{"compound": "diamond-cubic Ge", "space_group": "Fd-3m", "system": "N on Ge's site next to interstitial O, at the measured lattice, charge +1, Cs symmetry, atom: the defect's O, with 2 Ge as neighbours", "method": "r2SCAN", "bond angle Ge-O-Ge [degrees]": 138}
{"compound": "amorphous oxide with a metal composition of In:Ga:Zn = 1:2:1", "system": "O atom (bonded to 2 In and 1 Ga at 1.85 to 2.12 Å), sample 7, generated by quenching, no defect introduced", "method": "r2SCAN", "remark": "such values missed their lab check; a learned potential made the glass", "quadrupole coupling C_Q of ¹⁷O [MHz]": 5.78, "field-gradient asymmetry η": 0.72}
{"compound": "hexagonal GaN", "system": "gallium vacancy paired with an interstitial fluorine atom, spin state with total moment 1 μB for defect charge +1 and 2 μB for defect charge 0", "method": "DD-r2SCAN", "remark": "the spin is unsure; may be a broken-symmetry spin state; the same atoms are lower as another defect", "mass-weighted displacement ΔQ between the charge states (+1/0) [amu^½ Å]": 2.05, "largest displacement of an atom between the charge states (+1/0) [Å]": 0.22}
{"compound": "AlAs", "space_group": "F-43m", "system": "recoiling As atom, bonded to 4 Al, 144-atom cell at 0 K, kicked about 3° off [110], 33° from pointing at a bonded neighbour, on a line that passes 0.2 Å from the As atom 4.0 Å ahead", "method": "r2SCAN molecular dynamics", "greatest kinetic energy of any other atom (after a recoil of 20.6 eV) [eV]": 4.5, "greatest kinetic energy of any other atom (after a recoil of 24.8 eV) [eV]": 6.0, "greatest kinetic energy of any other atom (after a recoil of 29.7 eV) [eV]": 8.7, "greatest kinetic energy of any other atom (after a recoil of 32.6 eV) [eV]": 10.3, "greatest kinetic energy of any other atom (after a recoil of 35.7 eV) [eV]": 12.2}